compound  space group  system  theory  remark  result
Zn/Zr co-substituted AlN in the layered hexagonal phase, kept flat, with cation-site fractions of 8.33% and 8.33%, respectively  -  in-plane cell vectors of the wurtzite phase's (0001) plane scaled by +1% biaxial strain, one special quasi-random Al40Zn4Zr4N48 cell  r2SCAN+rVV10  not checked against measurements  energy relative to the wz film 291.1 meV per formula unit
a-Ta2O5 with OH coverage of 4.7 nm⁻²  -  Al atom (in C2H6AlO; bonded to O and C, and to 2 O of the surface) of the adsorbed product of the step O-AlEt2* + H2O → O-AlEt(OH)* + C2H6 (earlier: AlEt3 monomer binds at O-H and loses Et as C2H6), areal coverage of 0.79 per square nanometer  r2SCAN ΔSCF on r2SCAN+rVV10 geometries  its lab check passed, but had no case like this; one small patch, and a learned potential made the glass; the surface is metastable, as it has a lower form; its calibration, in a metal, may not carry over; the product may have lower forms  Al 2p3/2 binding energy (referenced to the vacuum level of the adsorbate-free surface, calibrated to one measured line) 77.39 eV
zinc blende GaP  -  Ga_i center, total magnetic moment 0 μB for q = +1 and 1 μB for q = 0  DD-r2SCAN  one charge is never the lowest (negative U); other motions may carry the capture; one vibration describes it poorly; from an extrapolated curve; such barriers missed their lab check, and real ones can be far lower  Marcus barrier for valence-band hole capture by the 0 charge state 0.41 eV
GaF3(01-12) at its fivefold site  -  reaction GaH2* + F* → Ga vacancy + GaH2F(g) at a top Ga atom (originally bonded to 5 F), 2.01 nm² cell  ωB97M-V//r2SCAN+rVV10  not checked against measurements; a state may be metastable  desorption energy of the volatile etch product 2.81 eV
indium gallium oxide (amorphous, 1 In per 1 Ga)  -  O atom (bonded to 1 In and 2 Ga; 3.69 Å from the defect) at interstitial H (charge -1; as a hydroxyl; nearest metals Ga at 2.6 Å, In at 2.7 Å, In at 2.9 Å, In at 2.9 Å and Ga at 2.9 Å)  DFT (r2SCAN)  such values missed their lab check; a learned potential made the glass; metals trap two of the electrons, and in HSE06 such forms are almost never as stable as charge +1  ¹⁷O quadrupolar coupling constant C_Q 6.45 MHz; quadrupolar asymmetry parameter ηQ 0.37
C on O's site with added H near the interface of amorphous HfO2 on amorphous InGaZnO4  -  3.1 Å into the amorphous InGaZnO4 from interface 1  DFT (r2SCAN)  one site in one model; includes a wider rearrangement of the stack; an unsure charge correction; the passivant doesn't stay bonded at the defect; its depth differs with its charge; not checked against measurements  passivation reaction energy referenced to H2 molecules, with the Fermi level at mid-gap of amorphous InGaZnO4 (negative = exothermic) -1.91 eV
protolytic elimination of HCl from Rh(OH)2Cl + H2O to form Rh(OH)3 in the gas phase  -  -  r2SCAN-D4//ωB97X-D3(BJ)  the same calculation in ωB97M-V missed its lab check on activation energies; the saddle lies below the separated products  singlet TS enthalpy relative to isolated reactants (T = 298 K) 37.8 kJ mol⁻¹
Ti-for-Hf substitution in amorphous HfO2 and amorphous SiO2 sandwiched between TiN(001) electrodes with 1.7 extra O per nm²  -  11.4 Å from the electrode's outer plane at interface 1 (with the amorphous HfO2) and 0.8 Å from the boundary between the oxides, in the amorphous HfO2, at a site bonded to 6 O, 8.6×10¹³ per cm²  hybrid DFT (HSE06)  one site in one model  change in the electrode's Bader electron count caused by the defect -0.53; minimum bond length at the Ti atom (Ti–O bond) 1.840 angstrom; Bader charge of the Ti atom 2.08 e
bare Al(111)  -  Ru atom (in C5H5Ru; bonded to 5 C, and to 4 Al of the surface) of the adsorbed product of the step RuCp2 → Ru(C5H5)* + C5H5*, coverage 0.91 per nm²  PBEsol ΔSCF on r2SCAN+rVV10 geometries  not checked against measurements; the product may have lower forms; less sure for a transition metal in a compound  core-level Ru 3d5/2 binding-energy shift (relative to Ru bonded to 10 C in gaseous RuCp2, after adding the adsorbate-free surface's work function) -2.27 eV
beta-Si3N4  -  Ga_Si center, zero net charge, N↑ − N↓ = 1  DFT (r2SCAN)  sensitive to a small gap between the defect's levels  on-site force constant of Ga along the softest direction 15.9 eV/Å²; Ga self-force constant in the principal direction of intermediate stiffness 25.3 eV/Å²; on-site IFC of Ga (stiffest axis) 29.7 eV/Å²
gallium zinc oxide (amorphous, 2 Ga per 1 Zn)  -  Zn atom (bonded to 5 O; to 4 O without the defect; 3.95 Å from the defect) at an O vacancy (charge 0; the missing O was bonded to 2 Ga and 2 Zn; nearest metals Ga at 1.6 Å, Ga at 1.8 Å, Zn at 2.5 Å, Zn at 2.6 Å and Zn at 2.8 Å)  DFT (r2SCAN)  such values missed their lab check; a learned potential made the glass; the sign means little, as η is near 1  ⁶⁷Zn quadrupole coupling C_Q (eQV_zz/h) 20.0 MHz; quadrupolar asymmetry parameter ηQ 0.98
α-TeO2  P41212  Ca on Te's site  DFT (r2SCAN)  -  shortest Ca–O bond length, q = 0 2.27 angstrom; displacement of Ca from the lattice site in charge state 0 0.46 angstrom; shortest Ca–O bond length, q = -2 2.26 angstrom; displacement of Ca from the lattice site in charge state -2 0.37 angstrom